Cu1 Pd2 Sn1 in Fm$\bar{3}$m, no. 225
functional: r2SCAN-L
density of states within about 0.2 eV of the Fermi energy: 0.393 states/eV per atom
mean carrier speed at the Fermi energy: 9.006 10⁵ m/s

Na2MoBr6 in R-3, -3% uniaxial strain along [11-20]
functional: LDA
density of states within about 0.2 eV of the Fermi energy: 0.612 states/eV per atom
degree of spin polarisation around E$_F$: 100 %
largest on-site spin moment: 1.665 μ_B

Cd3 Ga1 La4 in R$\bar{3}$m, no. 166, lattice fixed to that of La$_4$Zn$_3$Ga
functional: r2SCAN+SOC
density of states within about 0.2 eV of the Fermi energy: 1.128 states/eV per atom

Mo2 Ti3 in R$\bar{3}$m, no. 166
functional: LAK
density of states within about 0.2 eV of the Fermi energy: 1.103 states/eV per atom

N1 W3 in P6$_3$22, no. 182, lattice fixed to that of Ti$_3$N
functional: BEEF-vdW
density of states within about 0.2 eV of the Fermi energy: 0.544 states/eV per atom

NbRu2Mo3 in Amm2
functional: GGA-PBEsol
density of states within about 0.2 eV of the Fermi energy: 0.820 states/eV per atom
direction-averaged Drude plasma frequency: 4.549 eV
(ρλ)_avg over directions: 10.03 10⁻¹⁶ Ω m²

Ga1 Gd1 Ir3 Y1 in R3m, no. 160, 4 GPa
functional: r²SCAN
density of states within about 0.2 eV of the Fermi energy: 0.509 states/eV per atom
degree of spin polarisation around E$_F$: 2.75 %
largest on-site spin moment: 7.102 μ_B

palladium monogermanide (PdGe) in P2$_1$3, no. 198, 5 GPa
functional: GGA-PBEsol
density of states within about 0.2 eV of the Fermi energy: 0.329 states/eV per atom

C49 TiSi2 in Cmcm, +1% biaxial strain in the (100) plane
functional: HSE
density of states within about 0.2 eV of the Fermi energy: 0.193 states/eV per atom
strain-induced change in total energy: 2.553 meV/atom
average in-plane normal stress (+ tensile, − compressive): 2.881 GPa

ZrMoN2 in Pmmn, on the lattice of ZrTiN2
functional: r2SCAN+D3(BJ)
density of states within about 0.2 eV of the Fermi energy: 0.559 states/eV per atom

Ga1 Ti1 Zr4 in P4/mmm, no. 123
functional: rMS-RPBEl
density of states within about 0.2 eV of the Fermi energy: 1.117 states/eV per atom

Ge2 Ta1 Ti1 in Pmmm, no. 47
functional: GGA-PBEsol
density of states within about 0.2 eV of the Fermi energy: 0.706 states/eV per atom
mean carrier speed at the Fermi energy: 3.948 10⁵ m/s